First-principles data

Formula	Space group	Case	Theory	Result
strontium tellurate (SrTeO₄)	I4₁/a	neutral vacant Sr site (Va_Sr), 24-atom cell	HSEsol	calculated energy separation between the highest filled and lowest empty states 0.000 eV; total spin moment per cell 2 Bohr magnetons; maximum local spin moment 0.446 Bohr magnetons
Mg₃Nb₆O₁₁	P3̄m1	W atom occupying a Mg lattice site (W_Mg) (6-fold site), 1 in 6	r2SCAN	calculated energy separation between the highest filled and lowest empty states 0.000 eV
ordered Mg₀.₁₂₅Cd₀.₁₂₅Hg₀.₇₅S	P4̄2m	-	LDA	calculated energy separation between the highest filled and lowest empty states 0.000 eV
ordered Si₀.₅Ge₀.₂₅Sn₀.₂₅	P2/m	Sb atom occupying a Si lattice site (Sb_Si) (next to 1 Ge and 3 Si), 1 in 16	WC	calculated energy separation between the highest filled and lowest empty states 0.000 eV
Ga₃AlNP₃	P3m1	neutral interstitial Ga (Gaᵢ), 32-atom cell	HSE06	calculated energy separation between the highest filled and lowest empty states 0.000 eV
ordered Mg₀.₅Cd₀.₅Se₀.₂₅Te₀.₇₅	R3m	vanadium atom occupying a Cd lattice site (next to 4 Te), 1 in 8	GAM	calculated energy separation between the highest filled and lowest empty states 0.000 eV
beta-mercury sulfide	-	Zn atom occupying a Hg lattice site (Zn_Hg), 1 in 16	LDA	calculated energy separation between the highest filled and lowest empty states 0.000 eV
silica (SiO₂)	P1	Nb atom occupying a Si lattice site (Nb_Si) (site 2 of 4), 25% Nb	evGW@r2SCAN	calculated energy separation between the highest filled and lowest empty states 5.151 eV